DFT results

| compound | space group | case | functional | E_vac − EF [eV] | experiment |
|---|---|---|---|---|---|
| LaAl2Si2(10-13) | P-3m1 | - | r²SCAN | 4.09 | - |
| YPdSn2(0 1 0) | Cmcm | - | r²SCAN | 3.99 | - |
| MgRu2Sb | Fm-3m | (110) surface | PBEsol | 4.41 | - |
| Ru2FeSn(1 1 0) | Fm-3m | - | r2SCAN+rVV10 | 4.56 | - |
| WCr2(1 1 4) | I4/mmm | - | r²SCAN | 3.95 | - |
| ZrMoSi(1 1 2) | Pnma | - | r²SCAN | 4.15 | - |
| SrMg5 | P6/mmm | (30-31) surface | r²SCAN | 3.31 | - |
| CaSmGa(11-23) | P63/mmc | - | r²SCAN | 2.87 | - |
| Hf4PdCu(0 0 1) | P4/mmm | - | r²SCAN | 4.48 | - |
| Y2NiIr3(21-31) | R-3m | non-spin-polarized | r²SCAN | 3.55 | - |
| YHf5N4(2 0 1) | C2/m | - | r²SCAN | 3.48 | - |
| corundum-type Ti2O3 | R-3c | (11-23) surface | r2SCAN+rVV10 | 3.01 | Ti2O3 (R-3c): work function = 3.9 eV (single crystal, (10-12) face, UHV cleaved) |
| Hf3GaN(1 3 0) | Cmcm | - | r²SCAN | 3.98 | - |
| YPd2Sn | Fm-3m | (110) surface | PBEsol | 3.52 | - |
| ErRhSn(30-32) | P-62m | - | r²SCAN | 3.96 | - |
| Mn3Ir | P63/mmc | (0001) surface | r²SCAN | 4.56 | - |
| Ta5Nb2 | I4/mmm | (112) surface | r²SCAN | 4.34 | - |
| Sc4Rh7Ge6(2 1 1) | Im-3m | - | r²SCAN | 4.17 | - |
| CsFeAs | P4/nmm | (001) surface | r2SCAN+rVV10 | 2.31 | - |
| Nb2Si(1 0 1) | I4/mcm | - | r²SCAN | 3.84 | - |
| Ta2Cr3Si(11-20) | P63/mmc | non-spin-polarized | r2SCAN+rVV10 | 4.04 | - |
| ZrRhSi | Pnma | (210) surface | r²SCAN | 4.38 | - |
| NiP(0 1 0) | Pbca | non-spin-polarized | r²SCAN | 5.19 | - |
| Co3Ga(21-30) | P63/mmc | - | r²SCAN | 4.59 | - |